Calculated properties

Y3CF5 in P-62m, hexagonal by HSE06@PBE -> calculated electronic band gap 2.2 eV
CsBiF4 in R-3m, rhombohedral, at a pressure of 6 GPa by DFT (PBEsol) -> volume per atom 18 Å³/atom
Sr2Zn4TlIn in R-3m by PBE+D3 -> lowest zone-centre optic mode frequency (negative when imaginary) 47.46 1/cm
In2TeSe in Cm, monoclinic, ordered, space group Cm, 56% unlike pairs by PBE+D3(BJ) -> calculated electronic band gap 0.2 eV
In2O3 in P-3m1, trigonal by r²SCAN+D4 -> relative energy vs. the Ia-3 polymorph 164.3 meV per atom
HfZr4O10 in I4/m, tetragonal by DFT-LDA -> electron effective mass m* 0.77 mₑ
ZrSnSe4, sheet, +1.2% uniaxial strain in its plane, at right angles to a shortest lattice vector by DFT (PBEsol) -> density of states within about 0.2 eV of the Fermi energy 0.209 states/eV per atom
LiNiSSe in P3m1, trigonal by DFT (PBEsol) -> density ρ 4.807 g/cc, mean distance to the closest neighbouring atom 2.384 Å, unit cell dimension a 3.461 Å, lattice parameter c 5.881 Å, average nearest-neighbor distance at the 6-coordinate Ni site 2.351 Å